Simulation summary

Mg4Ag2InGaS8 (space group Amm2)
functional: evGW0@r²SCAN
onset of strong absorption (10 per μm): 4.400 eV
reflectance at 589 nm: 14.00 %
refractive index at 589 nm: 2.196
extinction coefficient at 589 nm: 0.000
refractive index at 193 nm: 2.659
extinction coefficient at 193 nm: 0.944

CaZrN2 (space group Imma)
functional: r²SCAN-L
density of states within about 0.4 eV of the Fermi level: 0.115 states/eV per atom

RhCo3 (space group P63/mmc)
functional: GGA-PBEsol
bulk modulus: 224 GPa

Hf$_5$Ru$_4$Co (space group P4/mmm), (110) surface, 9.1 Å thick
functional: HSE06 hybrid DFT
work function: 4.40 eV

Ag4Cu4PO5 (space group C2), far pair
functional: r²SCAN+D3(BJ)-ATM
remark: doubtful: the cells may be in different spin or electronic states, so their differences needn't come from the stated change
density of states within about 0.4 eV of the Fermi level: 0.280 states/eV per atom
interaction energy of the pair (negative for attraction): -0.722 eV

CsK$_2$Cl$_3$ (space group Immm)
functional: HSE06 hybrid DFT
calculated band gap: 6.15 eV

Ca$_2$CrNbO$_6$ (space group P2$_1$/c), (010) surface, 11.0 Å thick
functional: GGA-PBEsol
remark: not the ground state
calculated band gap: 0.48 eV

KCuSe (space group P6$_3$/mmc), neutral antisite copper on the selenium sublattice, supercell size: 24 atoms
functional: AM05
remark: doubtful
net spin moment of the cell: 0.450 μB
largest spin moment on one atom: 0.045 μB

NbTe$_2$ (niobium(IV) telluride) (space group P$\bar{6}$m2), 2D sheet, 2-layer stack
functional: r2SCAN meta-GGA
work function: 5.23 eV

MgCdSSe (space group P4/mmm), (110) surface, 8.2 Å thick
functional: HSE06 hybrid DFT
calculated smallest direct gap: 1.705 eV

V6IrAl (space group Pm-3), neutral Ir-on-Al antisite, 32-atom cell
functional: HSE06 hybrid DFT
density of states within about 0.4 eV of the Fermi level: 0.629 states/eV per atom

CsZnInP$_2$ (space group C2/m)
functional: GGA-PBEsol
volume: 27.5 Å³/atom

CaLaAl$_2$Si$_2$ (space group P$\bar{3}$m1)
functional: OFR2
density of states within about 0.4 eV of the Fermi level: 0.427 states/eV per atom

Au$_3$Sn$_2$Sb (space group C2/c), (110) surface, 13.1 Å thick
functional: GGA-PBEsol
work function: 4.45 eV

WMo3SSe7 (space group Pm)
functional: DD-PBE0
calculated widest gap near the Fermi level: 1.291 eV
calculated gap between filled and empty levels: 1.291 eV

KCl$_2$ (space group C2/m), (001) surface, 8.8 Å thick
functional: GGA-PBEsol
ionization energy: 7.11 eV

CuAuSn (space group F-43m), neutral Au-on-Cu antisite, 24-atom cell
functional: mBEEF
density of states within about 0.4 eV of the Fermi level: 0.335 states/eV per atom

TaNb$_4$Cu$_4$Si$_4$ (space group I4/m), copper-site silver, sublattice concentration 1/8
functional: r2SCAN meta-GGA
substitution energy: 1.08 eV

Nb$_3$Si$_2$ (space group P4/mbm), silicon-site cadmium, sublattice concentration 1/12
functional: GGA-PBEsol
density of states within about 0.4 eV of the Fermi level: 0.551 states/eV per atom

CdAs$_2$ (cadmium diarsenide) (space group P4$_1$2$_1$2), (001) surface, 10.3 Å thick
functional: r2SCAN meta-GGA
ionization energy: 4.74 eV

LaIr$_2$GeP (space group P4/nmm)
functional: GGA-PBEsol
lowest optical phonon at the zone centre (negative if imaginary): 67.04 cm⁻¹

ScPdP (space group Pnma), (001) surface, 7.4 Å thick
functional: r2SCAN meta-GGA
mean distance to the nearest neighbour: 2.511 Å
distance between the film's outermost nuclei: 6.171 Å
shortest distance between two atoms: 2.430 Å

Hf$_5$PtZn$_4$ (space group P4/mmm), (101) surface, 6.5 Å thick
functional: DFT-LDA
remark: doubtful: it includes the strain energy of another functional's geometry
surface energy: 2.25 J/m2

Mg$_2$HfPt$_3$ (space group P$\bar{3}$m1)
functional: rev-vdW-DF2
density of states within about 0.4 eV of the Fermi level: 0.476 states/eV per atom